Simulation summary

monoclinic Mg₂HgSe₃ (space group Cc, monoclinic), F_{Se}, lattice site 4a (0.37 0.09 0.12), growth environment most favourable for its incorporation by r2SCAN+rVV10 with HSE06 band edges → formation energy with Fermi level at valence band top (charge +1) -0.12 eV, formation energy with Fermi level at valence band top (charge -1) 2.95 eV
wurtzite-stannite Cu₂HgSiS₄, V_{S}, lattice site 2a (0 0.36 0.09), growth environment most favourable for its incorporation by r2SCAN with HSE06 band edges → formation energy with Fermi level in mid gap 1.33 eV